{"compound": "zinc-blende InP", "space_group": "F-43m", "system": "Mn on In's site, charge -1, spin 5/2, about Td symmetry, nucleus: In with 4 P at 2.55 to 2.56 Å, 8.35 Å from the atom with the most spin, mean of 12 alike", "method": "HSE", "remark": "the isotropic part lacks core polarization", "A_iso(¹¹⁵In) [MHz]": 1.69, "axial component of the ¹¹⁵In hyperfine tensor, (A∥ − a_iso)/2 [MHz]": 0.08}
{"compound": "O3 adsorbed on GaN(10-10) with one OH on each top Ga and one H on each top N", "system": "non-dissociative adsorption, θ = 1.01 nm⁻²", "method": "ωB97M-V//r²SCAN+rVV10", "remark": "not checked against measurements", "E_slab+ads − E_slab − E_ads,free [eV]": -0.35}
{"compound": "hexagonal La2O3", "space_group": "P-3m1", "system": "Si_La-Sr_La, C1-symmetric defect with net charge -2", "method": "HSE06 at r²SCAN's lattice", "remark": "the structure may be metastable in r2SCAN", "mean separation of the defect's silicon atom from 2 neighbouring oxygen atoms [angstrom]": 1.713}
{"compound": "the transition state for diffusion of N into the stepped Rh(211) surface", "system": "the most weakly bound atom of an adsorbed layer of 9.9 N atoms/nm² (7 per cell), with the others left on the surface, between its most stable site on the surface and that up to 2.15 Å deep", "method": "rev-vdW-DF2", "remark": "a whole plane shifted sideways, so it may depend on the slab's size", "N z-coordinate relative to the top atoms of the clean slab (positive towards vacuum) [angstrom]": -1.34, "d_min(N–Rh) [angstrom]": 1.93, "r(N···N) to the closest other N in the layer [angstrom]": 2.71, "net Bader charge of N [e]": -0.74}
{"compound": "ordered Hf0.5Zr0.5O2", "space_group": "Pc", "system": "C_O-Sc_Hf, polar orthorhombic, layer-by-layer Hf/Zr ordering on (001), defect charge +1, O site (nearest neighbors: 2 Hf at 2.04–2.13 Å, 1 Zr at 2.17 Å)", "method": "r²SCAN", "remark": "such values missed their lab check; the ground state's spin is unsure", "O 1s binding energy shift relative to defect-free bulk in the initial-state approximation (single atom 1.8 Å from the defect centre) [eV]": 1.58, "O 1s binding energy shift relative to defect-free bulk in the initial-state approximation (single atom 2.3 Å from the defect centre) [eV]": 0.04, "O 1s binding energy shift relative to defect-free bulk in the initial-state approximation (single atom 2.4 Å from the defect centre) [eV]": 1.58, "initial-state O 1s core-level binding-energy shift relative to the perfect crystal (single atom 2.6 Å from the defect center, lower value of the 2 inequivalent sites at that distance) [eV]": -0.05, "O 1s BE shift vs. defect-free bulk in the initial-state approximation (single atom 2.6 Å from the defect centre, higher-valued of 2 environments at this distance) [eV]": 0.09, "O 1s binding energy shift relative to defect-free bulk in the initial-state approximation (single atom 3.0 Å from the defect centre) [eV]": 0.23}
{"compound": "GeSe (amorphous)", "system": "one H2 molecule, most stable site in a single supercell, center 3.35 Å from the nearest unperturbed host atom, shortest guest–host distance d(H–Se) = 3.09 Å, static", "method": "r²SCAN+rVV10", "remark": "a learned potential made the glass", "net Bader charge on the molecule [e]": -0.02, "molecular bond length [angstrom]": 0.748, "maximum atomic displacement of the glass [angstrom]": 0.07, "strain energy E_strain of the host glass [eV]": 0.00}
{"compound": "otherwise clean GaP(110)", "system": "reaction H2(g) + Cl* → H* + HCl(g) (exchange with a surface group; the molecule's H atom bonds to the surface group's Cl atom, and the rest of the molecule stays on the surface) at a surface Ga atom, a neighbouring P bears H, 1.25 nm² cell", "method": "r²SCAN+rVV10", "remark": "the saddle covers only part of the step; so low a frequency is only rough", "lower limit for the imaginary reaction-coordinate frequency of the activated complex [1/cm]": 99}
{"compound": "rutile SnO2", "system": "Nb_Sn-Zn_Sn, charge 0, spin 1/2, about Cs symmetry, nucleus: Nb with 6 O at 1.84 to 2.10 Å, part of the defect, 4.91 Å from the atom with the most spin", "method": "DD-PBE0 on HSE06 geometries", "remark": "not checked against measurements", "CQ(⁹³Nb) [MHz]": -30.9}
{"compound": "amorphous indium gallium zinc oxide with an atomic ratio of In:Ga:Zn = 2:1:1", "system": "Ga atom (with a share of the trapped electrons; neighbours O at 1.86, 1.91 and 1.91 Å; nearest metal Ga at 2.41 Å; 1.0 Å from the defect) at an O vacancy with one H 2.2 Å away (charge -1; as H on metal; the missing O was bonded to 1 In and 2 Ga; the metals nearest to the vacant site are Ga at 1.0 Å, Ga at 1.8 Å, In at 2.7 Å, In at 3.0 Å and Zn at 3.4 Å)", "method": "r²SCAN ΔSCF", "remark": "not checked against measurements; a learned potential made the glass; metals trap two of the electrons, and in HSE06 such forms are almost never as stable as charge +1; without the cell's charged background, about 0.2 eV higher per unit of positive charge", "XPS chemical shift ΔEb of the Ga 2p level relative to its mean in the defect-free film [eV]": -0.51}
{"compound": "La2Si2O7 (amorphous)", "system": "one H2O molecule, at one cell's bottleneck, in a ring of 2 La, 4 Si and 6 O atoms, centred 1.7 Å from the nearest atom of the undisturbed glass, closest contact H to O 1.52 Å", "method": "transition-state theory on r²SCAN+rVV10", "remark": "not checked against measurements; a learned potential made the glass; may hold only below about 10^-4 Pa; for the intact gas, which may also react with the glass; a lower path may be missing; uncertain by an order of magnitude or more; a real film may be far more permeable", "cell-specific log10 permeability (mol/(m s Pa), dilute gas, T = 25 °C)": -32.9}
{"compound": "borosilicate glass with an atomic ratio B:Si = 4:15 (modeled as Si30B8O72)", "system": "one NH3 molecule", "method": "r²SCAN on r²SCAN+rVV10 geometries", "remark": "not checked against measurements; the glass is a bond-switching model; in some cells a lower path may be missing", "energy barrier for permeation from the gas phase to the highest saddle point on the most favourable path through the glass, median across 5 simulation cells [eV]": 0.78, "median diffusion barrier over 5 cells (highest point on the lowest-barrier path through the glass, relative to the lowest-energy site) [eV]": 1.61}
{"compound": "O vacancy near the interfaces of Al2O3 over SiO2 on Si(001)", "system": "2.2 Å into the a-SiO2 layer from interface 3, its second interface with Al2O3, bonded to 1 Al and 1 Si", "method": "HSE", "remark": "one site in one model; one charge is only metastable; this method missed its lab check", "thermodynamic transition level ε(+2/0) relative to the Si valence band maximum [eV]": -0.64, "EC − Et (+2/0, Si) [eV]": 1.77, "thermodynamic charge-state transition energy (+2/0) measured from the valence band top of amorphous Al2O3 [eV]": 2.52, "separation between the amorphous Al2O3 conduction-band edge and the +2/0 trap level, EC − Et [eV]": 2.91, "thermodynamic charge-state transition energy (+2/0) measured from the valence band top of amorphous SiO2 [eV]": 3.01, "separation between the amorphous SiO2 conduction-band edge and the +2/0 trap level, EC − Et [eV]": 4.47}